DFT results

When GaS (P63/mmc) is measured, the ionisation energy is 6.5 eV. We ran PBEsol+D3 on a two-dimensional crystal of 2H-GaS (2 monolayers) and found that its VBM depth below vacuum is 5.96 eV. When a (110) thin film of KF (about 11 Å thick, with silver in place of the outermost potassium) is calculated with PBE, the VBM depth below vacuum is 6.30 eV. Experiment gives CdSe (P63mc) an ionisation energy of 6.65 eV. We ran HSE06@PBE on the (10-10) surface of wurtzite CdSe (P63mc) (11.2 Å film) and found that its VBM depth below vacuum is 6.22 eV. When a chalcopyrite CuGaTe2(110) slab (4.3 Å thick) is calculated with r²SCAN, the VBM depth below vacuum is 5.16 eV. When a trigonal ordered In0.5Al0.5P0.5As0.5(11-20) slab (#156) (8.2 Å thick) is calculated with PBE, the VBM depth below vacuum is 5.37 eV. When the (110) surface of chalcopyrite AgGaSe2 (I-42d) (8.6 Å film) is calculated with PBE, the VBM depth below vacuum is 5.67 eV. When a tetragonal Bi2O2S(101) slab (#139) (10.9 Å thick) is calculated with HSE06+D3(BJ), the VBM depth below vacuum is 5.24 eV. We ran r²SCAN on an orthorhombic AlTaO4(010) slab (#60) (11.3 Å thick) and found that its VBM depth below vacuum is 7.37 eV. We ran PBE on a rhombohedral ordered Mg0.5Hg0.5S(11-20) slab (#160) (6.2 Å thick) and found that its VBM depth below vacuum is 5.87 eV. We ran PBEsol on a monoclinic ordered Cd0.25Zn0.75O(010) slab (#8) (5.0 Å thick) and found that its VBM depth below vacuum is 5.95 eV. When the (100) surface of B3As2Sb (Imm2) (3.5 Å film) is calculated with LDA, the VBM depth below vacuum is 5.38 eV. When a lonsdaleite-type Sn(10-10) slab (H-terminated 8.0 Å slab) is calculated with PBE, the VBM depth below vacuum is 4.61 eV.